First-principles data

formula  symmetry  theory  remark  result
HfTi3CN3  Pm-3m  PBEsol  without LO-TO splitting  highest phonon wavenumber at q = 0 (without LO–TO splitting) 619 cm-1
TaNb5Ir2  No. 139  r2SCAN  -  incompressibility 224 GPa